First-principles data

NbW3S4Se4 (space group P-6m2, no. 187) by PBE+D3(BJ) -> density 7.990 g/cm³, mean distance to the nearest neighbour 2.486 Å, lattice constant a 3.252 Å, lattice constant c 24.70 Å, mean distance from the Nb site to its 6 nearest neighbours 2.455 Å